Calculated properties

(11-20) trigonal RbPtO6I surface (space group P312, trigonal), film thickness 7.8 Å; r²SCAN+D3(BJ); surface energy 1.18 J/m2
(010) monoclinic CdSnZnO3 surface (space group P21/m, monoclinic), film thickness 8.8 Å; SevenNet-l3i5 (machine-learned potential); surface energy 0.37 J/m2
(101) tetragonal Au5Ag4Zn surface (space group P4/mmm, tetragonal), film thickness 11.4 Å; GGA-PBEsol; surface energy 1.23 J/m2
(010) monoclinic Bi3AsSe2 surface (space group C2/c, monoclinic), film thickness 13.8 Å; HSE (remark: doubtful: it includes the strain energy of another functional's geometry); surface energy 0.11 J/m2
alpha-cristobalite BeF2 (space group P41212), (001) surface, 5.0 Å film; HSE12 (remark: doubtful: it includes the strain energy of another functional's geometry); surface energy 0.74 J/m2
(010) monoclinic Sc3BiS6 surface (space group P21/m, monoclinic), film thickness 7.5 Å; TM (remark: doubtful: it includes the strain energy of another functional's geometry); surface energy 0.77 J/m2
Ti2MoGe6 (space group C222), (001) surface, 20.1 Å film; DFT-LDA; surface energy 1.87 J/m2
(11-20) trigonal TaAlN2 surface (space group P3m1, trigonal), film thickness 6.2 Å; r²SCAN; surface energy 1.30 J/m2
(110) monoclinic V3W6Cr2 surface (space group C2/m, monoclinic), film thickness 4.2 Å; HSE (remark: doubtful: it includes the strain energy of another functional's geometry); surface energy 3.51 J/m2
(010) orthorhombic ordered Sc0.5In0.5N surface (space group Pmma, orthorhombic), film thickness 8.1 Å; vdW-DF-cx (remark: doubtful: it includes the strain energy of another functional's geometry); surface energy 2.34 J/m2
(001) triclinic RbCdGeAs2 surface (space group P-1, triclinic), film thickness 12.2 Å; HSE; surface energy 0.51 J/m2
MgGaAs (space group C2), (100) surface, 7.4 Å film; DFT-LDA (remark: doubtful: it includes the strain energy of another functional's geometry); surface energy 0.65 J/m2